Calculations on Al_Zn in CdS5Zn4 (space group P3m1, trigonal) (1b site (1/3, 2/3, 0.7)) with HSE06 yield a transition level above valence band (+1/0) of 2.52 eV and a transition level below conduction band (+1/0) of 0.05 eV.

Calculations on Ni_W in WO3 (tungsten trioxide) (space group P-421m, tetragonal) with HSE06 (remark: The perfect crystal gains by a distortion that a defect or a carrier set off in another calculation, so it is probably unstable at 0 K, and these numbers are for the undistorted form) yield a transition level above valence band (-2/-4) of 1.27 eV and a transition level below conduction band (-2/-4) of 1.21 eV.

Calculations on interstitial H in MgAs4 (space group P41212) with r²SCAN with HSE06 band edges yield a transition level above valence band (+1/-1) of 1.08 eV and a transition level below conduction band (+1/-1) of 0.39 eV.

Calculations on the (Si_Hf + Al_Si) complex in zircon-type hafnium silicate with HSE06 (remark: Al_Si–Si_Hf can rearrange into a lower defect) yield a transition level above valence band (0/-1) of 0.99 eV, a transition level below conduction band (0/-1) of 6.25 eV, a transition level above valence band (-1/-2) of 5.60 eV, a transition level below conduction band (-1/-2) of 1.64 eV, a transition level above valence band (-2/-3) of 5.94 eV and a transition level below conduction band (-2/-3) of 1.30 eV.

Calculations on Vac_C in Al2CS (space group I-42d, tetragonal) with HSE06 (remark: further charges may be stable) yield a transition level above valence band (+2/+1) of 1.62 eV, a transition level below conduction band (+2/+1) of 0.90 eV, a transition level above valence band (+1/0) of 1.84 eV and a transition level below conduction band (+1/0) of 0.69 eV.

With HSE06, we obtain for Ni on Ge's site in Ge3N4 (space group P31c) (site 6c at 0.08 0.51 0) a transition level above valence band (0/-1) of 0.73 eV, a transition level below conduction band (0/-1) of 3.07 eV, a transition level above valence band (-1/-2) of 2.65 eV and a transition level below conduction band (-1/-2) of 1.14 eV.

Calculations on Al on C's site next to P on C's site in C (space group Fd-3m) with HSE06 yield a transition level above valence band (+2/+1) of 0.15 eV, a transition level below conduction band (+2/+1) of 5.15 eV, a transition level above valence band (+1/0) of 0.64 eV, a transition level below conduction band (+1/0) of 4.66 eV, a transition level above valence band (0/-2) of 5.29 eV and a transition level below conduction band (0/-2) of 0.02 eV.

With HSE06, we obtain for Nb on Mo's site in Pr2MoB2O9 (space group P-1) (remark: 4f levels left out) a transition level above valence band (+2/+1) of 1.10 eV, a transition level below conduction band (+2/+1) of 3.63 eV, a transition level above valence band (+1/-1) of 1.33 eV and a transition level below conduction band (+1/-1) of 3.41 eV.

With DD-RSH-CAM, we obtain for H_i in brannerite-type magnesium metavanadate (space group C2/m, monoclinic) a transition level above valence band (+1/0) of 2.30 eV and a transition level below conduction band (+1/0) of 3.08 eV.

With HSE06, we obtain for the (Ge_Si + B_Si) complex in beta-silicon nitride a transition level above valence band (0/-1) of 0.85 eV and a transition level below conduction band (0/-1) of 4.92 eV.

Calculations on Pd_La in hexagonal lanthanum oxide (space group P-3m1, trigonal) with r²SCAN with HSE06 band edges (remark: further charges may be stable) yield a transition level above valence band (+3/+2) of 0.83 eV, a transition level below conduction band (+3/+2) of 4.46 eV, a transition level above valence band (+2/+1) of 0.85 eV, a transition level below conduction band (+2/+1) of 4.44 eV, a transition level above valence band (+1/-1) of 1.49 eV and a transition level below conduction band (+1/-1) of 3.80 eV.

Calculations on interstitial O in Ca4LaO(BO3)3 (space group Cm) with HSE06 yield a transition level above valence band (+1/0) of 0.31 eV, a transition level below conduction band (+1/0) of 5.75 eV, a transition level above valence band (0/-2) of 2.47 eV and a transition level below conduction band (0/-2) of 3.59 eV.

Calculations on In_Cd in Cd3Te4Zn (space group P-43m, cubic) with r²SCAN+rVV10 with HSE06 band edges yield a transition level above valence band (+1/0) of 1.70 eV and a transition level below conduction band (+1/0) of 0.01 eV.

With r²SCAN with HSE06 band edges, we obtain for In_Zn in AgInS5Zn3 (space group P1, triclinic) (at (0.0, 0.19, 0.59), Wyckoff 1a) a transition level above valence band (+1/0) of 2.37 eV and a transition level below conduction band (+1/0) of 0.03 eV.

With DD-RSH-CAM, we obtain for Sb_Ge in LiNbO3-type zinc metagermanate a transition level above valence band (+1/0) of 4.95 eV and a transition level below conduction band (+1/0) of 0.01 eV.

With HSE06, we obtain for Mn_Zr in La2Zr2O7 (lanthanum zirconate) (space group C2/m, monoclinic) a transition level above valence band (+2/+1) of 0.34 eV, a transition level below conduction band (+2/+1) of 5.30 eV, a transition level above valence band (+1/0) of 2.16 eV, a transition level below conduction band (+1/0) of 3.48 eV, a transition level above valence band (0/-1) of 2.34 eV and a transition level below conduction band (0/-1) of 3.30 eV.